DFT results

Task: estimate the HSE06 hybrid DFT result for Ti₇MnGe₄ (#12) (+1.6% equibiaxial strain in (001), other strain components zero).
Answer: average DOS within approximately ±0.4 eV of the Fermi level 0.539 states/eV per atom, elastic strain energy 9.383 meV per atom and mean in-plane stress (negative in compression) 5.844 GPa

Q: What does mBEEF give for WC-type HfS?
A: The average DOS within approximately ±0.4 eV of the Fermi level is 0.100 states/eV per atom.

Q: What does WC give for Hf₂TaZr₃N₆ (#155)?
A: The average DOS within approximately ±0.4 eV of the Fermi level is 0.301 states/eV per atom.

Q: What does r²SCAN+D3(BJ) give for V2HfWS8 (Pmm2) (on the lattice of V2TiWS8)?
A: The average DOS within approximately ±0.4 eV of the Fermi level is 0.330 states/eV per atom, the degree of spin polarisation around EF is 25.72 % and the highest spin magnetic moment among all atomic sites is 0.919 μB.

Q: What does DFT-LDA give for In₄GaBSb₆ (#21)?
A: The average DOS within approximately ±0.4 eV of the Fermi level is 0.095 states/eV per atom.

Q: What does N12 give for Ta₆CN₅ (#38)?
A: The average DOS within approximately ±0.4 eV of the Fermi level is 0.126 states/eV per atom.

Q: What does HSE06 hybrid DFT give for ordered Zr₀.₅Ti₀.₅Au₄ (#83)?
A: The average DOS within approximately ±0.4 eV of the Fermi level is 0.380 states/eV per atom, the largest normal-mode wavenumber at the simulation cell's Brillouin-zone center is 207.3 1/cm and the ΔH_mix relative to TiAu₄ (I4/m) and ZrAu₄ (I4/m) is 1.061 meV per atom.

Task: estimate the WC result for CrWMo2Pt8 (I4/mmm).
Answer: average DOS within approximately ±0.4 eV of the Fermi level 0.770 states/eV per atom, degree of spin polarisation around EF 3.44 % and highest spin magnetic moment among all atomic sites 1.202 μB

Q: What does rVV10 give for NbSnS₂Se₂ (#2)?
A: The average DOS within approximately ±0.4 eV of the Fermi level is 0.397 states/eV per atom and the largest normal-mode wavenumber at the simulation cell's Brillouin-zone center is 286.6 1/cm.

Task: estimate the r2SCAN meta-GGA result for HfNb₃Sn₂ (#38).
Answer: average DOS within approximately ±0.4 eV of the Fermi level 0.657 states/eV per atom, largest normal-mode wavenumber at the simulation cell's Brillouin-zone center 210.4 1/cm and ΔH_mix relative to Nb₂Sn (I4/mmm) and Hf₂Sn (I4/mmm) 22.48 meV per atom

Q: What does optPBE-vdW give for ordered Zr₀.₅Ti₀.₅ (#187) (superlattice period 1 + 1)?
A: The average DOS within approximately ±0.4 eV of the Fermi level is 1.359 states/eV per atom.

Q: What does r2SCAN meta-GGA give for LaFe₂Si (#12)?
A: The average DOS within approximately ±0.4 eV of the Fermi level is 0.751 states/eV per atom, the degree of spin polarisation around EF is -19.24 % and the highest spin magnetic moment among all atomic sites is 2.164 μB.

Q: What does HISS+SOC give for ordered Ba₀.₅Sr₀.₅PtNi (#44)?
A: The average DOS within approximately ±0.4 eV of the Fermi level is 0.338 states/eV per atom and the ΔH_mix relative to SrPtNi (Imma) and BaPtNi (Imma) is 14.91 meV per atom.

Q: What does DFT-LDA give for Hf₃ScTi₄P₄ (#107)?
A: The average DOS within approximately ±0.4 eV of the Fermi level is 0.561 states/eV per atom.

Q: What does DFT (PBEsol) give for Mg₄Pt₃AuGa₂ (#5)?
A: The average DOS within approximately ±0.4 eV of the Fermi level is 0.314 states/eV per atom, the Voigt–Reuss–Hill shear modulus is 43.47 GPa, the VRH Young's modulus is 114.6 GPa, the largest normal-mode wavenumber at the simulation cell's Brillouin-zone center is 293.1 1/cm, the ΔH_mix relative to Mg₂Pt₂Ga (Immm) and Mg₂Au₂Ga (Immm) is -6.032 meV per atom and the Hill-averaged Poisson ratio is 0.318.

Task: estimate the BLYP result for Ca₄Au₄Bi₃As (#44).
Answer: average DOS within approximately ±0.4 eV of the Fermi level 0.209 states/eV per atom